the study of a defect in HSE06 (with r2SCAN's lattice and size correction) gives substitutional Sb on the Ge site in CaTiGeO₅ (space group C2/c) a HSE06 donor charge transition level below the conduction band minimum of 1.07 eV, a HSE06 acceptor ionisation energy of the defect, measured from the top of the valence band of 3.45 eV and a deepest defect energy level above the VBM or below the CBM, whichever is closer (DFT-HSE06) of 1.07 eV.
r2SCAN (on a learned potential's structures, which DFT didn't relax again where its forces were small, with any size correction from that potential's own relaxations) predicts that Ruddlesden-Popper Ba₂SnO₄ has an activation energy for oxygen migration by the vacancy mechanism along the most favourable path of 0.52 eV.
r2SCAN+rVV10 gives La₂InO₂ (space group I4/mmm) a theoretical VBM–CBM gap of 0.2 eV.
HSE06 gives As₂Se₃ (space group C2/m) a theoretical direct band gap of 1.14 eV and a theoretical SOC-corrected band gap of 1.03 eV. Experimentally, As2Se3 (amorphous) has an optical gap of 1.8 eV (approximate). Experimentally, As2Se3 (phase not stated) has a smallest direct gap of 2.2 eV (single crystal, optical absorption and photoconduction).
G₀W₀@r2SCAN (with r2SCAN's spin-orbit coupling added) predicts that LiPbI₃ (space group P2₁/m) has a theoretical minimum direct band gap (G0W0+SOC) of 3.46 eV and a theoretical ΔE_g (direct minus fundamental, SOC-corrected G0W0) of 0.08 eV.
the study of a defect in HSE06 (with r2SCAN's lattice and size correction) predicts that substitutional Ta on the Zr site in polar orthorhombic ZrO₂ has a HSE06 donor charge transition level below the conduction band minimum of 0.87 eV, a HSE06 acceptor ionisation energy of the defect, measured from the top of the valence band of 4.97 eV and a deepest defect energy level above the VBM or below the CBM, whichever is closer (DFT-HSE06) of 0.87 eV.
r2SCAN predicts that Ni₃Pt₂ (space group Cmmm) has a theoretical VBM–CBM gap of 0.0 eV.
RPBE predicts that Pd₈Au₂Te (space group C2/m) has a H adsorption energy (RPBE) of -0.42 eV, a S adsorption energy (RPBE) of -1.195 eV and a difference in energy of adsorption (H minus S) at the GGA-RPBE level of 0.78 eV.